DFT (PBEsol) gives Sc4RuCu2Ga (R-3m) a formation energy of -0.48 eV/atom. MACE-MPA-0 (machine-learned potential) predicts that Hf2Ru2SiGe (P-6m2) ((2+2) SL) has a formation energy of -0.62 eV/atom. DFT (PBEsol) gives delafossite CuInO2 (R-3m) a formation energy of -1.19 eV/atom. DFT-LDA gives YNi2SiGe (P4/nmm) ((1+1) SL) (remark: doubtful: it includes the strain energy of another functional's geometry) a formation energy of -0.80 eV/atom. r2SCAN meta-GGA gives La2TaNbO8 (Cm) ((1+1) SL) a formation energy of -3.51 eV/atom. optPBE-vdW gives CuAuNiSn2 (P3m1) (remark: doubtful: it includes the strain energy of another functional's geometry) a formation energy of -0.04 eV/atom. AM05 gives Ir3Co (I4/mmm) (remark: doubtful: it includes the strain energy of another functional's geometry) a formation energy of 0.01 eV/atom. r2SCAN meta-GGA predicts that PtInSi (P4/nmm) has a formation energy of -0.53 eV/atom. r2SCAN meta-GGA gives Rh2AlIn (Fm-3m) ((1+1) SL) a formation energy of -0.75 eV/atom. r2SCAN meta-GGA gives SnGeS2 (Pmc2_1) ((1+1) SL) (remark: doubtful: it includes the strain energy of another functional's geometry) a formation energy of -0.38 eV/atom. HSE06 hybrid DFT gives BaSr3In4P4 (I4mm) a formation energy of -0.77 eV/atom. HSE06+D3(BJ) predicts that a nanosheet of TaNbCSe2 (remark: doubtful: it includes the strain energy of another functional's geometry) has a formation energy of -0.83 eV/atom. DFT (PBEsol) predicts that Pb3S2I2 (C2/m) has a formation energy of -0.65 eV/atom. PET-OMat-S (machine-learned potential) predicts that Hf2Zr2RuRh3 (Cm) ((2+2) SL) has a formation energy of -0.80 eV/atom. r2SCAN meta-GGA gives Y2AlSn2 (Immm) a formation energy of -0.66 eV/atom. TM gives Hf2TaNbSi2 (Pma2) ((1+1) SL) (remark: doubtful: it includes the strain energy of another functional's geometry) a formation energy of -0.78 eV/atom.